First-principles data

formula; space group; system; functional; remark; result
PdCuZnAl; #99; gallium dopant on a zinc site (Ga_Zn), sublattice concentration 1/8; DFT-PBEsol; -; energy of substitution -0.03 eV
Y9Al3S2O; P-3m1; -; SevenNet-0 (machine-learned potential); -; enthalpy of formation -1.04 eV per atom
Hf2VPt(110) surface; #123; film thickness 9.2 Å; PBEsol+SOC; doubtful: the run may have ended in a false, metastable or unconverged electronic or spin state; net magnetic moment μ 0.00 μ_B/atom
RbTi5Se8; C2/m; neutral Se vacancy (site 3 of 4), 28-atom cell, from the pure elements; DFT-r2SCAN; -; defect formation energy 3.49 eV
Ba2V2O7; #12; yttrium dopant on a barium site (Y_Ba), Y doping level: 25%; LDA+U; -; "net μ_spin per cell 1 μ_B; highest spin moment of any atom 0.318 μ_B"
MgCd2Zn3Te6; #25; neutral vacant zinc site (Va_Zn) (site 2 of 3), 24-atom cell, chemical potentials of the pure elements; DFT-HSE06; doubtful: it includes the strain energy of another functional's geometry; defect formation energy 3.33 eV
Hf2MnRh(110) surface; #123; film thickness 4.5 Å; DFT-HSE06; -; net magnetic moment μ 0.62 μ_B/atom
In3Ga3STe5; #8; 2D form, 2-layer; HSE06+D3(BJ); -; theoretical electronic band gap 1.66 eV
Ta2Mo3; I4/mmm; Re substituting for Mo (14-fold site), 1 in 15; DFT-r2SCAN; -; mean density of states in a window of roughly ±0.4 eV centred on EF 0.490 states/eV per atom
InGaAsSb; #31; neutral antimony-on-arsenic antisite (Sb_As), 32-atom cell, chemical potentials of the pure elements; DFT-PBEsol; -; defect formation energy 0.29 eV
Ti2AlC; #166; neutral aluminum-on-titanium antisite (Al_Ti), 28-atom cell, chemical potentials of the pure elements; r²SCAN+rVV10; -; defect formation energy 1.75 eV
Co2Ni5Pd; #6; -; DFT-PBEsol; -; mean atomic volume 11.0 Å^3/atom